Simulation summary

According to DFT-PBEsol, YAgTeSe (P2/m) has an energy of mixing from YAgSe2 and YAgTe2 in the P-3m1 structure of 15.21 meV/atom.